First-principles data

- L10 CoPt (P4/mmm, no. 123), Ca substitutional on Pt, 1 in 16: PET-OMat-S (machine-learned potential) substitution energy 1.13 eV
- orthorhombic perovskite calcium ruthenium trioxide: HSE density of states within about 0.4 eV of the Fermi level 0.121 states/eV per atom, spin polarisation near the Fermi level -98.47 %, largest spin moment on one atom 1.319 μB
- rhombohedral ZrNbFeCo₃ (R3m, no. 160): PET-OMat-S (machine-learned potential) transverse speed of sound in a polycrystal 2.991 km/s, elastic Debye temperature 418.6 K
- rhombohedral KIrS₂(11-20) surface (R3m, no. 160), 5.5 Å film: SevenNet-l3i5 (machine-learned potential) surface energy 0.65 J/m²
- monoclinic Mg₂Cd₂STe₃(010) surface (Cm, no. 8), 8.9 Å film: HSE calculated band gap 2.77 eV
- rhombohedral Y₈As₄PSe₃ (R-3m, no. 166), neutral vacancy on the As sublattice (site 2 of 2), 32-atom cell: r²SCAN mean outward shift of the defect site's first shell of neighbours 0.013 Å, largest shift of a host atom 0.038 Å
- cubic Lu₃Au₃Sb₄ (I-43d, no. 220), As substitutional on Sb, 1 in 16: GAM substitution energy 0.10 eV
- triclinic Mg₅Rh₄Ga₂ (P-1, no. 2): HSE density of states within about 0.4 eV of the Fermi level 0.213 states/eV per atom
- tetragonal Ta₃VW₄ (P4/mmm, no. 123): r²SCAN density of states within about 0.2 eV of the Fermi level 0.743 states/eV per atom
- CrAu8 (I4/mmm): PET-OMat-S (machine-learned potential) (remark: without LO-TO splitting) top optical phonon 169 cm⁻¹
- L12 MnPt₃: r²SCAN density of states within about 0.4 eV of the Fermi level 0.686 states/eV per atom, spin polarisation near the Fermi level 17.20 %, largest spin moment on one atom 4.132 μB [experimental value: ordered moment 3.6 μB (Cu3Au type, for Mn, 77 K, atomically ordered)]
- trigonal CdCo₂F₆(10-10) surface (P-31m, no. 162), 9.0 Å film: HSE net moment 0.67 μB per atom
- Ca3MgTi4O12 (Pm): MACE-MPA-0 (machine-learned potential) volume 11.3 Å³ per atom
- Ta5Ru6Cu (Immm), (001) surface, 6.6 Å film: vdW-DF2 work function 5.09 eV
- orthorhombic Ge₂Si(110) surface (Cmc2₁, no. 36), 11.8 Å film, hydrogen-capped: GGA-PBEsol electron affinity 3.53 eV
- tetragonal Ir₄Co(110) surface (I4/m, no. 87), 8.4 Å film: GGA-PBEsol work function 5.25 eV
- cubic MgRuIrGe(110) surface (F-43m, no. 216), 8.5 Å film: GGA-PBEsol surface energy 1.86 J/m²
- D024 TiPt₃ (P6₃/mmc, no. 194), Sn substitutional on Ti (site 2 of 2), 1 in 8: r²SCAN (remark: doubtful: the average over energy may be far from the value at the Fermi level itself, and can even change the other way) density of states within about 0.4 eV of the Fermi level 0.463 states/eV per atom
- tetragonal Ru₃CoNiAl₅ (P4mm, no. 99): GGA-PBEsol bulk modulus 201 GPa
- trigonal BaSr₂TiAl₂O₉ (P-3m1, no. 164): MACE-MPA-0 (machine-learned potential) energy of formation -2.91 eV per atom
- tetragonal Ag₃Cu₂ (P4/mmm, no. 123), Pd substitutional on Ag (next to 12 Ag), 1 in 24: MACE-MPA-0 (machine-learned potential) substitution energy -0.24 eV
- hexagonal vanadium diselenide (P6₃/mmc, no. 194), ultrathin sheet, 2 layers: r²SCAN net moment 0.35 μB per atom
- LiNbO3-type MgTiO3 (R3c), (11-20) surface, 5.1 Å film: HSE ionization potential 7.68 eV
- tetragonal Y₂Sb(100) surface (P4/nmm, no. 129), 8.8 Å film: DFT-LDA work function 3.49 eV
- Co5PdNi6 (Cmmm): PET-OMat-S (machine-learned potential) energy of formation 0.01 eV per atom
- orthorhombic LaCo₂Ga₅(010) surface (Immm, no. 71), 10.2 Å film: DFT-LDA work function 4.22 eV
- Y3Sc2In3N8 (C2/m), neutral In vacancy (site 1 of 2), 32-atom cell: r2SCAN+D3(BJ)-ATM net spin moment of the cell 2.917 μB, largest spin moment on one atom 0.443 μB
- Ba2ZrTiN4 (P4mm), neutral Zr-on-Ba antisite (14-fold site), 32-atom cell: r²SCAN (remark: doubtful: the moment doesn't fit the electron count, so bands are partly filled on this k-mesh) calculated widest gap near the Fermi level 1.214 eV, calculated gap between filled and empty levels 0.000 eV
- monoclinic ZrNi₂Te₃ (P2₁/m, no. 11): DFT-LDA density of states within about 0.4 eV of the Fermi level 0.811 states/eV per atom
- tetragonal Re₄FeSi₃ (I4/mcm, no. 140): r²SCAN density of states within about 0.4 eV of the Fermi level 0.667 states/eV per atom, spin polarisation near the Fermi level -14.39 %, largest spin moment on one atom 2.528 μB
- monoclinic La₆Co₂N (C2/m, no. 12): HSE density of states within about 0.2 eV of the Fermi level 0.676 states/eV per atom
- monoclinic Y₂Sc₄P₂As₃Sb (Cm, no. 8): r2SCAN-L (remark: doubtful: it includes the strain energy of another functional's geometry) energy of mixing from Sc6P2As3Sb and Y6P2As3Sb in the C2/m structure 27.59 meV/atom